DFT results

Within DFT (r2SCAN), BAs (space group F-43m, cubic) (tensile loading in the [210] direction, uniaxial stress state) is found to have an ε_trans (⊥ load, ⊥ [001]) at ε_axial = +1% of -0.1 %, an ε_trans (⊥ load, ⊥ [001]) at ε_axial = +2.5% of -0.2 %, an ε_trans (⊥ load, ⊥ [001]) at ε_axial = +5% of -0.3 %, an ε_trans (⊥ load, ⊥ [001]) at ε_axial = +7.5% of -0.4 %, an ε_trans (⊥ load, ⊥ [001]) at ε_axial = +10% of -0.4 % and an ε_trans (⊥ load, ⊥ [001]) at ε_axial = +12.5% of -0.4 %.
Helium trapped by the nitrogen vacancy in Ta2N (space group P-31m, trigonal) (energetically preferred inequivalent N site, He surrounded by 3 Ta, with vacancy formation, relative to gaseous He and elemental N) was studied in PBEsol on rescaled r2SCAN geometries (remark: not checked against measurements), where its solution energy without ZPE correction equals 6.89 eV and its dissolution energy with r2SCAN zero-point correction equals 6.99 eV.
the aqueous cleavage of the Ge-Ge bond of Ge(OH)2-Ge on an edge of a ten-atom cage cut from germanium and capped with H, as on a (100) face (a cluster model of germanium) by F⁻ (3 additional explicit water molecules, 1 M etchant, associative mechanism) was studied in ωB97M-V/C-PCM//B3LYP-D4 (remark: this method missed its lab check), where its free energy of the product complex with respect to the isolated reactants at 25 °C equals 56.5 kJ/mol.
Within HSE06-D3(BJ) on r2SCAN+rVV10 geometries, one P atom on free-standing monolayer h-BN with a single-ring six-atom nanopore (in its as-landed position) is found to have a total magnetization of 1 μB and a calculated Γ–Γ electronic gap with 66 membrane atoms per supercell of 2.37 eV.
Within rev-vdW-DF2, SiBr3Cl* dissociation to SiBr2Cl* + Br* over Si-terminated HfSi(210) (lattice constants b < c < a) (remark: this method missed its lab check) is found to have a barrier height from the adsorbed reactant to the transition state of 0.11 eV and a saddle-point energy with respect to the gaseous reactant of -0.77 eV.
An ordered monolayer of the phosphonic acid C11H26NO3P (R-PO(OH)2 → RPO3H* + H*, R = 11-aminoundecyl, H* on a surface anion) on bare wurtzite ZnO(10-10) (2.98 molecules per nm², 1 per cell) was studied in r2SCAN+rVV10 on rev-vdW-DF2 geometries (remark: not checked against measurements), where its energy change per molecule on reaction of the gas with the uncoated surface (negative if energy is released) equals -4.34 eV.
polar orthorhombic (Pca21) Hf0.5Zr0.5O2 with Mg on 3.12% of the cation sites and W on 3.12% of the cation sites (stress-free, one quasi-random Hf15Zr15MgWO64 cell, uniform polarization reversal through the tetragonal structure) was studied in HSE06 on r2SCAN+rVV10 geometries (remark: not checked against measurements; the tetragonal structure is no minimum here, so the path may pass by others), where its ferroelectric switching energy barrier equals 49.6 meV per formula unit.
Ge on La's site next to Zr on La's site in hexagonal La2O3 (space group P-3m1) (charge -2) was studied in DFT (r2SCAN), where its atoms-in-molecules (AIM) charge of one lanthanum atom 5.0 Å from the defect's center equals 2.04 e.